DFT results

Task: estimate the r2SCAN+rVV10 result for tetragonal Ni2B(110) on a monoclinic Ir4Si5(001) substrate.
Answer: work of separation 4.72 J/m², shortest distance across 2.18 Å and contact potential 0.448 eV

Q: What does r2SCAN+rVV10 give for rhombohedral Bi2Se3(0001) on an orthorhombic CuSbS2(001) substrate?
A: The work of separation is 0.371 J/m², the shortest distance across is 3.31 Å and the interface dipole is 0.651 eV.

Task: estimate the r2SCAN+rVV10 result for Pnma LaYO3(110) on I-42d MgGeP2(100).
Answer: work of separation 1.92 J/m², shortest distance across 1.82 Å and interface dipole -2.75 eV

Task: estimate the r2SCAN+rVV10 result for Bi(0001) bonded to Al-terminated V2AlC(0001).
Answer: work of separation 0.790 J/m², contact angle 0 degrees and spacing 2.62 Å

Q: What does r2SCAN+rVV10 give for P63/mmc AlTi4N3(0001) on Fm-3m Cu(100), fit 2?
A: The work of separation is 4.48 J/m², the shortest distance across is 2.52 Å and the contact potential is 0.316 eV.

Q: What does r2SCAN+rVV10 give for hexagonal InGaO3(0001) on an orthorhombic Tl2BeF4(100) substrate?
A: The work of separation is 0.836 J/m², the shortest distance across is 1.91 Å and the interface dipole is 0.211 eV.

Q: What does r2SCAN+rVV10 give for MAX-phase Ti2AlN(0001) on an α2-Ti3Al(0001) substrate?
A: The work of separation is 5.12 J/m², the shortest distance across is 2.83 Å and the contact potential is 0.591 eV.

Task: estimate the r2SCAN+rVV10 result for Fm-3m ScS(100) on Pmn21 Cu2ZnSiS4(010) (remark: this method failed a lab check: work of separation).
Answer: work of separation 0.541 J/m²

Q: What does r2SCAN+rVV10 give for orthorhombic MoO3(100) on a rhombohedral KDyS2(10-14) substrate?
A: The work of separation is 0.464 J/m², the shortest distance across is 2.45 Å and the interface dipole is 1.75 eV.

Task: estimate the r2SCAN+rVV10 result for P42/nmc ZrO2(001) on I-43m Li3NbO4(100).
Answer: work of separation 1.03 J/m², shortest distance across 1.88 Å and interface dipole 1.92 eV

Task: estimate the r2SCAN+rVV10 result for Fm-3m MgO(100) on I4/mcm SrS2(001), fit 2.
Answer: work of separation 0.299 J/m², shortest distance across 2.85 Å and interface dipole -0.109 eV

Q: What does r2SCAN+rVV10 give for R-3m KLaS2(10-14) on Pm-3m Sr3BiN(110)?
A: The work of separation is 0.680 J/m², the shortest distance across is 2.18 Å and the interface dipole is 0.904 eV.

Q: What does r2SCAN+rVV10 give for rhombohedral Al2O3(0001) on a hexagonal WSe2(0001) substrate?
A: The work of separation is 0.410 J/m², the shortest distance across is 2.90 Å and the interface dipole is 0.489 eV.

Q: What does r2SCAN+rVV10 give for P63/mmc InGaO3(0001) on Pnma LaGaO3(110)?
A: The work of separation is 1.97 J/m², the shortest distance across is 1.85 Å and the interface dipole is 1.49 eV.

Task: estimate the r2SCAN+rVV10 result for R-3m Bi(0001) on P-31m Ta2N(0001).
Answer: work of separation 2.36 J/m², shortest distance across 2.93 Å and contact potential -0.728 eV

Q: What does r2SCAN+rVV10 give for hexagonal Ho(10-11) on a cubic KBr(110) substrate (remark: this method failed a lab check: work of separation)?
A: The work of separation is 0.607 J/m².

Task: estimate the r2SCAN+rVV10 result for P4/nmm BaHBr(001) on Pm-3m BaSnO3(100).
Answer: work of separation 0.408 J/m², shortest distance across 2.86 Å and interface dipole 0.172 eV

Q: What does r2SCAN+rVV10 give for cubic YP(100) on a cubic CdTe(100) substrate (remark: this method failed a lab check: work of separation)?
A: The work of separation is 0.614 J/m².

Task: estimate the r2SCAN+rVV10 result for half-Heusler LiAlGe(110) on a monoclinic Ga2O3(100) substrate.
Answer: work of separation 0.823 J/m², shortest distance across 1.87 Å and interface dipole 0.00427 eV

Q: What does r2SCAN+rVV10 give for monazite NdPO4(010) on a cubic Si(110) substrate?
A: The work of separation is 0.758 J/m², the shortest distance across is 1.78 Å and the interface dipole is -0.903 eV.

Task: estimate the r2SCAN+rVV10 result for bcc Ta(100) on a tetragonal Sr3SiO5(101) substrate (remark: this method failed a lab check: work of separation).
Answer: work of separation 1.69 J/m²

Q: What does r2SCAN+rVV10 give for tetragonal MgAs4(100) on a trigonal HfS2(0001) substrate?
A: The work of separation is 0.239 J/m², the shortest distance across is 2.49 Å and the interface dipole is -0.523 eV.

Q: What does r2SCAN+rVV10 give for tetragonal SrGa4(101) on a bcc W(110) substrate, fit 2?
A: The work of separation is 3.47 J/m², the shortest distance across is 2.54 Å and the contact potential is -0.989 eV.

Q: What does r2SCAN+rVV10 give for F-43m ZnSe(100) on R-3m LaCuO2(01-12)?
A: The work of separation is 0.896 J/m², the shortest distance across is 1.96 Å and the interface dipole is 1.45 eV.

Q: What does r2SCAN+rVV10 give for fcc Al(100) on a tetragonal SrWO4(001) substrate (remark: this method failed a lab check: work of separation)?
A: The work of separation is 0.676 J/m².

Q: What does r2SCAN+rVV10 give for MAX-phase Ti2AlN(0001) on a hexagonal Ti2InN(0001) substrate, fit 2?
A: The work of separation is 5.12 J/m², the shortest distance across is 3.00 Å and the contact potential is 0.0495 eV.

Q: What does r2SCAN+rVV10 give for hexagonal SrAgP(10-10) on a cubic GaAs(110) substrate?
A: The work of separation is 0.545 J/m², the shortest distance across is 2.45 Å and the interface dipole is -0.932 eV.

Q: What does r2SCAN+rVV10 give for β-BaO2H2(001) on a hexagonal GaN(10-10) substrate?
A: The work of separation is 1.41 J/m², the shortest distance across is 1.91 Å and the interface dipole is -2.77 eV.

Task: estimate the r2SCAN+rVV10 result for tetragonal Zr5Te4(100) on a cubic YIr2(110) substrate.
Answer: work of separation 2.85 J/m², shortest distance across 2.62 Å and contact potential -1.09 eV

Task: estimate the r2SCAN+rVV10 result for tetragonal TiAl(101) on a γ′-Cu3Al(001) substrate.
Answer: work of separation 3.33 J/m², shortest distance across 2.46 Å and contact potential -0.488 eV

Task: estimate the r2SCAN+rVV10 result for orthorhombic CaNb2O4(010) on a columbite CaNb2O6(100) substrate.
Answer: work of separation 2.97 J/m² and shortest distance across 2.23 Å

Task: estimate the r2SCAN+rVV10 result for D03 Fe3Al(111) on a tetragonal VNi3(101) substrate.
Answer: work of separation 5.27 J/m², shortest distance across 2.29 Å and contact potential -0.981 eV